Computed values

CoBaSO in P21/m, monoclinic, Cl substitutional on S (ClS), 1 out of 8 / DFT-PBEsol (remark: doubtful) / M_tot per cell 0.057 μ_B / maximum site-projected spin moment 1.714 μ_B
(110) BiNa3O4 surface in P2/c, monoclinic, t_film = 8.5 Å / DFT-PBEsol (remark: doubtful: the cell's symmetry or starting geometry may have kept it from a lower structure) / E_vac − E_VBM 4.25 eV
Ti3S5Te in P31m, trigonal / rev-vdW-DF2 / ΔEf -1.34 eV/atom
Mg2Au3Ag4 in C2/m, (001) surface, 8.1 Å film / r²SCAN+SOC / DOS within ~0.2 eV of EF 0.322 states/eV per atom
(010) NbCrCa2O6 surface in P21/c, monoclinic, t_film = 8.2 Å / DFT-r2SCAN (remark: not the ground state) / magnetization M 0.30 Bohr magnetons per atom
CaAg5F8 in I-4 / N12 / DOS within ~0.4 eV of EF 0.487 states/eV per atom
VHf2N3 in P-3m1, trigonal, neutral Hf-on-vanadium antisite defect (Hf(V)), supercell size: 24 atoms / DFT-r2SCAN (remark: doubtful) / mean outward displacement of first-shell atoms from the defect site 0.019 Å / maximum host-atom displacement Δr_max 0.068 Å
Pd2AuSn4 in R-3m, (10-11) surface, 7.5 Å film / vdW-DF-cx (remark: doubtful: it includes the strain energy of another functional's geometry) / surface energy 0.88 J/m²